A surface Ir atom (bonded to H and 9 Ir; level with the adsorbate-free surface's top heavy atom; one of 2 alike) beside the adsorbed product of the step AlHMe2 → AlMe2* + H* on bare Ir(111) surface (adsorption density 0.98 nm⁻²) was studied in RPBE ΔSCF on r2SCAN+rVV10 geometries (remark: its lab check passed, but had no case like this; the product may have lower forms), where its core-level Ir 4f7/2 binding energy (from the Fermi level, calibrated to one measured line) equals 60.35 eV and its core-level Ir 4f7/2 binding-energy shift (relative to the substrate's own line) equals -0.46 eV.